Simulation summary

1. Ti2HfCN2(010) slab (Imm2), slab thickness = 4.3 Å: PBE (remark: doubtful: it includes the strain energy of another functional's geometry) surface energy 1.6 J m-2
2. Ga2Al3Sb4As(11-20) slab (R3m), slab thickness = 8.7 Å: PBEsol+D3(BJ) (remark: doubtful: it includes the strain energy of another functional's geometry) surface energy 0.8 J m-2
3. Ni3Al2Sb2 (Cm), (010) surface, 9.8 Å film: PET-OMat-S (machine-learned potential) surface energy 1.1 J m-2
4. LiGaTe2 (lithium gallium ditelluride) (R3m), (11-20) slab, slab thickness = 6.6 Å: SevenNet-l3i5 (machine-learned potential) surface energy 0.2 J m-2
5. rutile tungsten(IV) oxide(100) slab (P42/mnm), slab thickness = 12.5 Å: PBE surface energy 1.5 J m-2
6. CoCu3(110) slab (Fm-3m), slab thickness = 8.1 Å: EAM (force field) surface energy 1.6 J m-2
7. InAlPAs(11-20) slab (R3m), slab thickness = 6.1 Å: PBEsol surface energy 0.7 J m-2
8. KFe2As2(101) slab (I4/mmm), slab thickness = 7.2 Å: PBE surface energy 0.8 J m-2